First-principles data

| Compound | Case | Functional | Remark | log10 k_fwd (s⁻¹ per site, unit coverages) at 200 °C | log10 k_fwd (s⁻¹ per site, unit coverages) at 300 °C | log10 k_fwd (s⁻¹ per site, unit coverages) at 400 °C | log10 of the backward rate constant in site⁻¹ s⁻¹ at 300 °C and unit coverages |
|---|---|---|---|---|---|---|---|
| reaction Ru(C6H6)(tmm)* + O* → Ru(tmm)* + cyclo[CH(O)CHCHCHCHCH]* on Ru(0001) | tmm: trimethylenemethane | harmonic transition-state theory on rev-vdW-DF2 | this method missed its lab check on barriers; only an estimate, as no saddle converged | -3.0 | -0.4 | 1.5 | -12.6 |
| reaction NH* + O* → OH* + N* on Si-terminated ZrSi2(021) (axes c < a < b) | - | harmonic transition-state theory on RPBE//rev-vdW-DF2 | - | 1.9 | 3.9 | 5.2 | 8.7 |